Calculated properties

Task: estimate the DFT (r2SCAN) result for the (10-11) surface of CsNi4As7 (R-3, rhombohedral) (spin polarisation off) (remark: may be polar).
Answer: specific surface energy 0.07 J/m2